First-principles data

With r2SCAN+rVV10, we obtain for an Al atom (in C4H10AlO; bonded to O and C, and to 2 O of the surface) of the adsorbed product of the step O-H* + AlMe2(OiPr) → O-AlMe(OiPr)* + CH4 on amorphous Ta2O5 with 4.7 OH per nm² (coverage 0.79 per nm²) (remark: one small patch, and a learned potential made the glass; the surface is metastable, as it has a lower form; the product may have lower forms) a length of the Al–O bond of 1.74 Å, a length of the Al–C bond of 1.94 Å, a shortest Al(adsorbate)–O(surface) bond length of 1.82 Å, a distance from Al to the farthest surface O atom bonded to it of 1.84 Å and a height along the surface normal, measured from the adsorbate-free slab's topmost heavy atom of -0.1 Å.